{"compound": "GaSI", "space_group": "Pca2_1, #29", "method": "G₀W₀@r²SCAN", "theoretical E_g,dir − E_g (G0W0, no excitonic effects) [eV]": 0.00}
{"compound": "HZO", "space_group": "P2_1, #4", "method": "G₀W₀@r²SCAN", "theoretical E_g,dir − E_g (G0W0, no excitonic effects) [eV]": 0.19}